Simulation summary

1. high-pressure delta-V$_{2}$O$_{5}$, Re incorporated on the vanadium sublattice, 1 out of 8: r2SCAN meta-GGA (remark: doubtful) substitution energy 2.49 eV
2. Ba1 Fe1 Mo1 P2 (space group I$\bar{4}$m2, no. 119), (100) face, 5.8 Å thin film: DFT (PBEsol) average nearest-neighbor distance 2.488 Å, z$_{max}$ − z$_{min}$ of the slab's atomic positions 4.031 Å, shortest nearest-neighbor distance 2.244 Å
3. BaMgO2 (space group Pnma), (001) surface, 6.0 Å film: TM EA 2.20 eV
4. Al2 O6 Pb1 Sr1 (space group Fm$\bar{3}$m, no. 225): r2SCAN meta-GGA bulk modulus K 164 GPa
5. Ca2 La1 O6 Ru1 (space group Pc, no. 7), Cl incorporated on the O sublattice (site 4 of 6), 1 out of 24: HSE06 hybrid DFT (remark: not the ground state; doubtful) calculated largest E$_{g}$ near the Fermi energy 1.215 eV
6. A15 Zr$_{3}$Au (space group Pm$\bar{3}$n, no. 223), Cu incorporated on the Au sublattice, 1 out of 8: PET-MAD-S 1.6 (machine-learned potential) substitution energy 1.47 eV
7. Hf5 S7 Se3 (space group Cm, no. 8): HSE06+D3(BJ) calculated energy gap 1.57 eV
8. Cr2 F8 Mn1 Zn1 (space group C2/m, no. 12), neutral missing F atom (next to 1 Cr and 1 Mn), 24 atoms per supercell: r2SCAN meta-GGA (remark: not the ground state) total spin moment per cell 25 μ_B, largest single-site spin moment (m$_{max}$) 4.380 μ_B
9. Al2 As5 Ga1 In2 (space group C2, no. 5), (100) face, 18.5 Å thin film: r²SCAN+rVV10 calculated direct gap E$_{g}$,dir 1.284 eV
10. Ag5 Au6 Cu1 (space group Immm, no. 71): EAM (force field) (remark: without LO-TO splitting) highest phonon wavenumber at q = 0 (without LO–TO splitting) 165 cm^-1
11. HfZrS (space group Imm2): r2SCAN meta-GGA mean Zr–neighbor distance (3 nearest neighbors) 2.646 Å
12. Au1 Fe1 Pt2, (11$\bar{2}$0) surface slab, roughly 8 Å in thickness, outermost Au sites occupied by Cu: r2SCAN meta-GGA workfunction 4.75 eV
13. C9 Ca9 Se2 Te1 (space group P$\bar{6}$2m, no. 189): MACE-MPA-0 (machine-learned potential) speed of sound (shear waves, polycrystal) 3.204 km s⁻¹, elastic-constant Debye temperature T$_{D}$ 395.3 K
14. As4 S3 Te3 (space group Cm, no. 8): r²SCAN+D3(BJ) harmonic mean of the directional hole effective masses 0.682 m_0, mixing energy relative to As$_{2}$Te$_{3}$ and As$_{2}$S$_{3}$ in the C2/m structure 20.47 meV per atom
15. Ga2TeS, neutral S-on-Te antisite in a sheet, 32-atom cell, from the pure elements: N12 (remark: doubtful: it includes the strain energy of another functional's geometry) E$_{form}$ -0.54 eV
16. Au1 Bi1 O1 Se1 (space group Cmme, no. 67): DFT (PBEsol) volume per atom 19.1 A^3/atom
17. Ru4 Sc3 V1 (space group P4/mmm, no. 123), (110) face, 8.8 Å thin film: HSE06 hybrid DFT workfunction 4.12 eV
18. Ge1 La1 Pt2 (space group Cmcm, no. 63), (100) face, 10.2 Å thin film: r²SCAN+rVV10 (remark: doubtful: it includes the strain energy of another functional's geometry) specific surface energy 1.40 J m⁻²
19. As3 S2 Te1 Y6 (space group C2/m, no. 12), neutral missing S atom, pure-element reservoirs, 36-atom supercell: SOGGA (remark: doubtful: it includes the strain energy of another functional's geometry) E$_{form}$ 4.44 eV
20. Au1 S2 Sb1 (space group P$\bar{1}$, no. 2), (010) face, 11.6 Å thin film: HSE12 ionization potential (IP) 5.84 eV
21. As2 Pd4 Sc1 (space group P4$_{2}$/mnm, no. 136), (001) face, 8.0 Å thin film: DFT-LDA workfunction 4.91 eV
22. CoPt2Ni4 (space group C2/m), (110) surface, 10.0 Å film: HISS net magnetization 0.93 μB/atom
23. anti-CdCl2-type Y$_{2}$C, (11$\bar{2}$0) face, 7.1 Å thin film: DFT (PBEsol) specific surface energy 1.36 J m⁻²
24. Al1 Y3 (space group Pm$\bar{3}$m, no. 221), (111) face, 10.9 Å thin film: PET-MAD-S 1.6 (machine-learned potential) specific surface energy 1.14 J m⁻²